DFT results

Calculations on a Ga atom (bonded to 4 O; 2.32 Å from the defect) at interstitial H (charge -1; as a hydroxyl; nearest metals Zn at 2.3 Å, Ga at 2.3 Å, In at 2.6 Å, In at 2.8 Å and In at 2.8 Å) in low-density amorphous InGaZnO4 (4.75 g/cm³) with HSE06 on r2SCAN geometries (remark: such values missed their lab check; a learned potential made the glass; it may ionize in a larger cell; metals trap two of the electrons, and in HSE06 such forms are almost never as stable as charge +1; includes a lasting rearrangement of the glass) yield a quadrupole coupling C_Q of ⁷¹Ga of 13.2 MHz.